rVV10 gives BaIr₂Sb₂ [I4/mmm, #139] a DOS near E_F (about ±0.2 eV) of 0.562 states/eV per atom.